Computed values

a-In–Ga–Zn–O with cation ratio In:Ga:Zn = 3:1:2, O atom (neighbours Ga at 1.90 Å (which has 4 O), Zn at 2.03 Å (4 O), Zn at 2.05 Å (4 O), In at 2.32 Å (5 O)), defect-free, quenched sample 3, 1 eV broadening, energy scale calibrated to ZnO's measured peak / r2SCAN with a full core hole (remark: not checked against measurements; a learned potential made the glass) / O K-edge XAS cross section at the maximum of the sole peak: 1.21 Mb
a-InGaZnO4 at a low density of 5.53 g/cm³, O atom (neighbours Ga at 1.83 Å (which has 4 O), Ga at 1.83 Å (4 O), In at 2.08 Å (5 O)), defect-free, quenched sample 4, 1 eV broadening, energy scale calibrated to ZnO's measured peak / LAK with a full core hole on r2SCAN geometries (remark: not checked against measurements; a learned potential made the glass) / maximum cross-section σ_max of the 1st of 3 O K-edge absorption peaks: 1.07 Mb / cross section at the 2nd of 3 maxima in the O K-edge NEXAFS: 1.10 Mb / O K-edge absorption cross section at the 3rd of 3 peaks: 0.33 Mb
a-In–Ga–Zn–O with cation ratio In:Ga:Zn = 1:3:6, O atom (neighbours Zn at 1.90 Å (which has 3 O), Zn at 1.96 Å (4 O), Zn at 1.97 Å (4 O), Zn at 2.00 Å (4 O); 2.68 Å from the defect) at an O vacancy (charge +2; the missing O was bonded to 1 In and 2 Zn; nearest metals In at 2.1 Å, Zn at 2.3 Å, Zn at 3.0 Å, Ga at 3.3 Å and Zn at 3.4 Å), 1 eV broadening, energy scale calibrated to ZnO's measured peak / LAK with a full core hole on r2SCAN geometries (remark: not checked against measurements; a learned potential made the glass) / maximum cross-section σ_max of the 1st of 3 O K-edge absorption peaks: 1.06 Mb / cross section at the 2nd of 3 maxima in the O K-edge NEXAFS: 0.99 Mb / O K-edge absorption cross section at the 3rd of 3 peaks: 0.45 Mb
non-crystalline Ga2O3, O atom (of a hydroxyl; neighbours Ga at 2.01 Å (which has 5 O), Ga at 2.07 Å (5 O); H at 0.974 Å; 0.97 Å from the defect) at interstitial H (charge +1; as a hydroxyl; nearest metals Ga at 2.5 Å, Ga at 2.6 Å, Ga at 2.6 Å, Ga at 3.2 Å and Ga at 3.3 Å), 1 eV broadening, energy scale calibrated to ZnO's measured peak / r2SCAN with a full core hole (remark: not checked against measurements; a learned potential made the glass) / maximum cross-section σ_max of the 1st of 2 O K-edge absorption peaks: 1.85 Mb / cross section at the 2nd of 2 maxima in the O K-edge NEXAFS: 0.66 Mb
a-In–Ga–Zn–O with cation ratio In:Ga:Zn = 1:1:4, O atom (of a hydroxyl; neighbours Zn at 2.04 Å (which has 5 O), Zn at 2.05 Å (4 O), In at 2.14 Å (5 O); H at 0.991 Å; 0.99 Å from the defect) at interstitial H (charge +1; as a hydroxyl; nearest metals In at 2.5 Å, Zn at 2.5 Å, Zn at 2.5 Å, Zn at 2.7 Å and In at 2.8 Å), 1 eV broadening, energy scale calibrated to ZnO's measured peak / LAK with a full core hole on r2SCAN geometries (remark: not checked against measurements; a learned potential made the glass; includes a lasting rearrangement of the glass) / maximum cross-section σ_max of the 1st of 2 O K-edge absorption peaks: 1.27 Mb / cross section at the 2nd of 2 maxima in the O K-edge NEXAFS: 1.27 Mb
amorphous In-Ga-Zn oxide (In:Ga:Zn = 1:3:2), O atom (neighbours Ga at 1.84 Å (which has 4 O), Ga at 1.93 Å (5 O), Zn at 2.04 Å (5 O)), defect-free, quenched sample 1, 1 eV broadening, energy scale calibrated to ZnO's measured peak / LAK with a full core hole on r2SCAN geometries (remark: not checked against measurements; a learned potential made the glass) / maximum cross-section σ_max of the 1st of 5 O K-edge absorption peaks: 0.85 Mb / cross section at the 2nd of 5 maxima in the O K-edge NEXAFS: 0.84 Mb / O K-edge absorption cross section at the 3rd of 5 peaks: 0.75 Mb / σ_abs at the 4th of 5 O K-edge maxima: 0.68 Mb / σ_abs at the 5th of 5 O K-edge maxima: 0.50 Mb
a-In–Ga–Zn–O with cation ratio In:Ga:Zn = 4:1:1, O atom (neighbours Zn at 1.94 Å (which has 5 O), In at 2.10 Å (6 O), In at 2.19 Å (6 O), In at 2.27 Å (6 O)), defect-free, quenched sample 4, 1 eV broadening, energy scale calibrated to ZnO's measured peak / r2SCAN with half a core hole (remark: not checked against measurements; a learned potential made the glass) / maximum cross-section σ_max of the 1st of 2 O K-edge absorption peaks: 0.83 Mb / cross section at the 2nd of 2 maxima in the O K-edge NEXAFS: 1.22 Mb
a-In–Ga–Zn–O with cation ratio In:Ga:Zn = 1:1:2, O atom (neighbours Ga at 1.83 Å (which has 4 O), Zn at 1.89 Å (4 O), Zn at 1.95 Å (4 O)), defect-free, quenched sample 1, 1 eV broadening, energy scale calibrated to ZnO's measured peak / r2SCAN with a full core hole (remark: not checked against measurements; a learned potential made the glass) / maximum cross-section σ_max of the 1st of 4 O K-edge absorption peaks: 1.02 Mb / cross section at the 2nd of 4 maxima in the O K-edge NEXAFS: 1.07 Mb / O K-edge absorption cross section at the 3rd of 4 peaks: 0.47 Mb / σ_abs at the 4th of 4 O K-edge maxima: 0.38 Mb
a-In–Ga–Zn–O with cation ratio In:Ga:Zn = 1:2:1, O atom (neighbours Ga at 1.85 Å (which has 5 O), Zn at 1.91 Å (4 O), In at 2.13 Å (7 O)), defect-free, quenched sample 2, 1 eV broadening, energy scale calibrated to ZnO's measured peak / LAK with a full core hole on r2SCAN geometries (remark: not checked against measurements; a learned potential made the glass) / maximum cross-section σ_max of the 1st of 3 O K-edge absorption peaks: 1.20 Mb / cross section at the 2nd of 3 maxima in the O K-edge NEXAFS: 0.77 Mb / O K-edge absorption cross section at the 3rd of 3 peaks: 0.46 Mb
a-In–Ga–Zn–O with cation ratio In:Ga:Zn = 10:1:1, O atom (of a hydroxyl; neighbours In at 2.13 Å (which has 6 O), In at 2.25 Å (6 O), In at 2.34 Å (6 O); H at 1.008 Å; 1.01 Å from the defect) at interstitial H (charge +1; as a hydroxyl; nearest metals Zn at 2.2 Å, In at 2.6 Å, In at 2.7 Å, In at 2.8 Å and In at 2.9 Å), 1 eV broadening, energy scale calibrated to ZnO's measured peak / r2SCAN with a full core hole (remark: not checked against measurements; a learned potential made the glass) / maximum cross-section σ_max of the 1st of 2 O K-edge absorption peaks: 0.87 Mb / cross section at the 2nd of 2 maxima in the O K-edge NEXAFS: 1.19 Mb
indium gallium oxide (amorphous, 3 In per 1 Ga), O atom (of a hydroxyl; neighbours Ga at 1.93 Å (which has 4 O), In at 2.23 Å (6 O); H at 0.980 Å; 0.98 Å from the defect) at interstitial H (charge +1; as a hydroxyl; nearest metals Ga at 2.5 Å, In at 2.7 Å, Ga at 2.9 Å, Ga at 3.2 Å and In at 3.2 Å), 1 eV broadening, energy scale calibrated to ZnO's measured peak / LAK with a full core hole on r2SCAN geometries (remark: not checked against measurements; a learned potential made the glass) / O K-edge XAS cross section at the maximum of the sole peak: 1.58 Mb
amorphous In-Ga-Zn oxide (In:Ga:Zn = 5:1:3), O atom (neighbours Ga at 1.83 Å (which has 4 O), In at 2.03 Å (5 O), In at 2.15 Å (6 O)), defect-free, quenched sample 3, 1 eV broadening, energy scale calibrated to ZnO's measured peak / LAK with a full core hole on r2SCAN geometries (remark: not checked against measurements; a learned potential made the glass) / maximum cross-section σ_max of the 1st of 3 O K-edge absorption peaks: 0.86 Mb / cross section at the 2nd of 3 maxima in the O K-edge NEXAFS: 0.52 Mb / O K-edge absorption cross section at the 3rd of 3 peaks: 0.37 Mb
indium zinc oxide (amorphous, 1 In per 1 Zn), O atom (neighbours Zn at 1.92 Å (which has 4 O), Zn at 2.02 Å (4 O), In at 2.13 Å (6 O), Zn at 2.45 Å (5 O); 2.28 Å from the defect) at an O vacancy (charge 0; the missing O was bonded to 1 In and 3 Zn; nearest metals In at 1.5 Å, Zn at 1.7 Å, Zn at 2.4 Å, Zn at 2.4 Å and In at 3.4 Å), 1 eV broadening, energy scale calibrated to ZnO's measured peak / LAK with a full core hole on r2SCAN geometries (remark: not checked against measurements; a learned potential made the glass) / maximum cross-section σ_max of the 1st of 3 O K-edge absorption peaks: 1.07 Mb / cross section at the 2nd of 3 maxima in the O K-edge NEXAFS: 0.70 Mb / O K-edge absorption cross section at the 3rd of 3 peaks: 0.39 Mb
amorphous In-Ga-Zn oxide (In:Ga:Zn = 4:2:3), O atom (neighbours Zn at 1.95 Å (which has 4 O), Ga at 1.99 Å (5 O), In at 2.10 Å (5 O)), defect-free, quenched sample 2, 1 eV broadening, energy scale calibrated to ZnO's measured peak / LAK with a full core hole on r2SCAN geometries (remark: not checked against measurements; a learned potential made the glass) / maximum cross-section σ_max of the 1st of 4 O K-edge absorption peaks: 0.97 Mb / cross section at the 2nd of 4 maxima in the O K-edge NEXAFS: 0.60 Mb / O K-edge absorption cross section at the 3rd of 4 peaks: 0.39 Mb / σ_abs at the 4th of 4 O K-edge maxima: 0.37 Mb